Calculated properties

formula & symmetry & system & theory & surface formation energy [J m⁻²] \\
\hline
ordered InP$_{0.5}$As$_{0.5}$ & R3m, no. 160 & (11-20)-oriented surface, 8.6 Å thick film & PBE+D3(BJ) & 0.73 \\